First-principles data

We ran DFT-PBEsol on In$_6$Sn (C2/m) ((001) in-plane biaxial strain of +0.75%) (remark: doubtful) and found that its energy relative to the unstrained structure is 0.909 meV/atom. We ran SevenNet-l3i5 (machine-learned potential) on Ag$_2$Cu$_3$ (R$\bar{3}$m) ([1$\bar{1}$00], [0001] shear strain component = +3.38%) and found that its energy relative to the unstrained structure is 1.268 meV/atom and its shear stress σ$_s$ is 0.809 GPa. We ran DFT-PBE on La$_2$O$_3$ (P6/mmm) ((0001) in-plane biaxial strain of +1%) and found that its energy relative to the unstrained structure is 2.486 meV/atom and its mean in-plane normal stress in the tension-positive convention is 1.679 GPa. We ran Tersoff (force field) on wurtzite GaAs (P63mc) (+3.6% uniaxial strain along [0001]) and found that its energy relative to the unstrained structure is 8.970 meV/atom and its longitudinal stress in uniaxial tension (+) or compression (−) is 3.565 GPa. We ran rev-vdW-DF2 on WMo3S4Te4 (P3m1) (-0.75% uniaxial strain along [11-20]) and found that its energy relative to the unstrained structure is 0.702 meV/atom and its longitudinal stress in uniaxial tension (+) or compression (−) is -1.273 GPa. We ran PBE+D3(BJ) on boehmite (HAlO$_2$) (Cmc2$_1$) ((010) in-plane biaxial strain of +1.6%) and found that its energy relative to the unstrained structure is 4.361 meV/atom and its mean in-plane normal stress in the tension-positive convention is 5.790 GPa. We ran PET-MAD-S 1.6 (machine-learned potential) on CoB (Pnma) ((001) in-plane biaxial strain of +0.8%) and found that its energy relative to the unstrained structure is 1.481 meV/atom and its mean in-plane normal stress in the tension-positive convention is 3.902 GPa. When a two-dimensional crystal of ZrS$_2$ (+4.8% in-plane uniaxial strain perpendicular to the shortest lattice vector, other dimensions fixed) is calculated with MACE-MPA-0 (machine-learned potential), the energy relative to the unstrained structure is 18.36 meV/atom and the 2D uniaxial stress σ (positive in tension) is 2.979 N/m.